DFT results

Within r2SCAN ΔSCF on r2SCAN+rVV10 geometries, a C atom (bonded to 3 H and N; C-N 1.46 Å; one of 2 alike) of intact adsorbed SiMe2(NMe2)2 on Ir(111), with a quarter layer of O in fcc hollows (2×2) (coverage 0.98 per nm²) (remark: its lab check passed, but had no case like this) is found to have a binding energy of the C 1s photoemission line (zero at the Fermi level, calibrated using one measured line) of 285.43 eV.
Within r2SCAN ΔSCF on r2SCAN+rVV10 geometries, a C atom (in C4F4; bonded to C and F, and to 3 Mo of the surface) of reacted hexafluorobutadiene (split into C4F4 (on Mo) and 2 × F (on Mo)) on uncovered (110) face of molybdenum (0.89 nm⁻² coverage) (remark: its lab check passed, but had no case like this; other products may be lower) is found to have a binding energy of the C 1s photoemission line (zero at the Fermi level, calibrated using one measured line) of 285.28 eV.